At the PET-MAD-S 1.6+D3(BJ) (machine-learned potential) level, Al<sub>2</sub>In<sub>2</sub>PAs<sub>3</sub> (P-4m2) ((110) in-plane biaxial strain of -1%) (remark: without LO-TO splitting) shows a top zone-centre optical mode of 383 cm-1.

At the r2SCAN level, IrPdCuGa (F-43m) (remark: without LO-TO splitting) shows a top zone-centre optical mode of 212 cm-1.

According to r2SCAN, Cd<sub>3</sub>Te<sub>2</sub>Cl<sub>2</sub> (I2<sub>1</sub>3) (using the Hg<sub>3</sub>Te<sub>2</sub>Cl<sub>2</sub> cell parameters) (remark: without LO-TO splitting) has a top zone-centre optical mode of 192 cm-1.

At the PBEsol level, NbRuMo2 (F-43m) (remark: without LO-TO splitting) shows a top zone-centre optical mode of 211 cm-1.